Compound, Space group, System, Method, Remark, Cell volume per atom [A^3/atom]
Ti3Ir2Pt, P4/mmm, +2.4% biaxial strain in the (001) plane, DFT-PBEsol, -, 15.1
Fr2MoAuI6, Fm-3m, -, hybrid DFT (HSE06), -, 40.4
MoAl2, Cmmm, -, DFT (LDA), -, 14.6
LaRhF6, R-3, -, DFT (r2SCAN), doubtful: it relaxed to a cell whose proportions differ from the given one's by over 8%, 15.5
CsLiSnCl6, P312, -, r²SCAN+D3(BJ), -, 31.5
Cu3Sn2S2, R-3m, -, DFT-PBEsol, -, 17.1
InGaN2, P-4m2, -, DFT-PBEsol, -, 13.3
Na2PdH6, Fm-3m, uniaxial strain ε = +2% along [001], DFT (r2SCAN), -, 10.8
FeAsTe, P2_1/c, -, DFT (r2SCAN), -, 17.9
La2PdIrIn4, Amm2, -, DFT-PBEsol, -, 22.8
PdAuMg, I4mm, -, SevenNet-l3i5 (machine-learned potential), -, 17.1
Zn2Ni3Si, R-3m, -, hybrid DFT (HSE06), -, 12.1
Mg6TiO8, Fm-3m, +0.75% uniaxial strain along [001], hybrid DFT (HSE06), -, 10.0
TiOs2Pb, Fm-3m, -, DFT (LDA), -, 15.6
SrMgAg2, R-3m, -, DFT (r2SCAN), -, 26.2
HfAu3S4, P-43m, -, PET-OMat-S (machine-learned potential), -, 27.1
Ti2MoPd, P4/mmm, -, DFT (r2SCAN), -, 15.6
GdSnN, P4/nmm, at 1 gigapascals, HSEsol, -, 21.5
Ba2GeO4, I4/mmm, -, MACE-MPA-0 (machine-learned potential), -, 15.4
CrB-type YSi, Cmcm, -, optPBE-vdW, -, 21.9
Ba2InO3F, P4/nmm, -2% biaxial strain in the (001) plane, PET-OMAD-S (machine-learned potential), -, 16.8
KCsAl2Si2, P4mm, -, DFT-PBEsol, -, 27.0
Ag2SiS3, Cmc21, -, r²SCAN+D3(BJ)-ATM, -, 21.0
Li6YLuAs4, C2/m, +1% biaxial strain in the (100) plane, DFT-PBEsol, -, 16.9